First-principles data

monoclinic ZrO2 (space group P21/c), Hf on Zr's site next to Ti on Zr's site, charge -2, spin 1, about C1 symmetry, nucleus: Zr with 7 O at 1.98 to 2.32 Å, 3.93 Å from the atom with the most spin
functional: PBEsol on HSE06 geometries
remark: not checked against measurements
quadrupole coupling eQVzz/h of ⁹¹Zr: -32.9 MHz

a-In–Ga–Zn–O with cation ratio In:Ga:Zn = 1:4:1, O atom (bonded to 3 Ga; 3.36 Å from the defect) at interstitial H (charge +1; as a hydroxyl; nearest metals Zn at 2.5 Å, Ga at 2.5 Å, Ga at 2.6 Å, Zn at 2.6 Å and Ga at 2.7 Å)
functional: LAK on r²SCAN geometries
remark: such values missed their lab check; a learned potential made the glass
quadrupole coupling C_Q of ¹⁷O: 5.64 MHz

Zn/Hf co-substituted wurtzite AlN with cation-site fractions of 8.33% Zn and 8.33% Hf, +3% biaxially strained (0001) film, disorder represented by a single Al<sub>40</sub>Zn<sub>4</sub>Hf<sub>4</sub>N<sub>48</sub> SQS, concerted polarization flip through the flat-layered hexagonal structure
functional: r²SCAN+rVV10
mean travel of the anions relative to the cations: 1.009 Å
effective charge of an anion over its travel: -3.05 e

*CH<sub>2</sub>CHCHCH<sub>2</sub> → *CH<sub>2</sub>CHCHCH + *H on the Hf/N-terminated HfN(100) facet
functional: rev-vdW-DF2
remark: this method missed its lab check
activation barrier from the adsorbed reactant: 1.70 eV
energy of the transition state relative to the gas-phase reactant: -0.67 eV

short-circuited oxide capacitor of tetragonal BaTiO<sub>3</sub> (001) (P4mm) on SrRuO<sub>3</sub>(001) and under SrVO<sub>3</sub>(001), both electrodes with SrO termination, 17 cation planes thick, ending in TiO2, cubic perovskite SrRuO3 and cubic perovskite SrVO3 strained to fit the film, abrupt single-domain model, polarized away from the top interface, at the interface that the polarization points away from
functional: r²SCAN+rVV10
remark: not checked against measurements
distance from the film's outermost cations to the electrode's first plane: 2.00 Å
buckling of the electrode's first plane: 0.11 Å
Bader charge of the nearer half of the electrode: 1.81 e/nm²
mean Bader charge of the film's outermost O: -1.31 e
greatest height of the film's O beyond its outermost cations: 0.14 Å

rutile germanium(IV) oxide (space group P4<sub>2</sub>/mnm), Mo incorporated on the Ge sublattice, charge +1, spin 1/2, about D2h symmetry, nucleus: O with 3 Ge at 1.88 to 1.92 Å, 3.45 Å from the atom with the most spin, mean of 4 alike
functional: PBEsol on HSE06 geometries
isotropic ¹⁷O hyperfine coupling a: -5.95 MHz
axial ¹⁷O hyperfine coupling b (A∥ = a + 2b): -1.23 MHz
quadrupole coupling eQVzz/h of ¹⁷O: 7.90 MHz
net spin on the atom (in its Voronoi cell): 0.007 electrons

sodium and indium co-doped ZnO, rocksalt phase, at 25% and 25% of the cation sites, respectively, zero pressure, one Zn<sub>24</sub>Na<sub>12</sub>In<sub>12</sub>O<sub>48</sub> SQS
functional: LDA
remark: the same calculation in r2SCAN+rVV10 missed its lab check
energy relative to the wurtzite phase: -106.1 meV per formula unit

aluminium nitride, Ge incorporated on the Al sublattice paired with a N vacancy, charge +1, spin 1/2, about Cs symmetry, nucleus: Al with 3 N at 1.86 to 1.87 Å, 3.14 Å from the atom with the most spin
functional: r²SCAN on HSE06 geometries
quadrupole coupling eQVzz/h of ²⁷Al: 17.2 MHz
net spin on the atom (in its Voronoi cell): 0.116 electrons